formula; system; method; remark; relaxation energy in charge state +5, from the equilibrium geometry of charge state +4 [eV]; S (q = +5, from the q = +4 geometry); effective harmonic phonon energy of the q = +5 potential energy curve in the +5/+4 configuration coordinate diagram [meV]; relaxation energy in charge state +4, from the equilibrium geometry of charge state +5 [eV]; S (q = +4, from the q = +5 geometry); effective harmonic phonon energy of the q = +4 potential energy curve in the +5/+4 configuration coordinate diagram [meV]
monoclinic hafnium(IV) oxide; point defect S_O, on the O site with 3 Hf neighbours at a mean 2.08 Å, net spin 1 μB at charge +5 and 0 μB at charge +4; DD-r²SCAN; "it has rearranged away from the named sites; one charge is never the lowest (negative U); the same atoms are lower as another defect; an unsure charge correction; such values missed their lab check"; 1.23; 30; 35; 1.45; 52; 24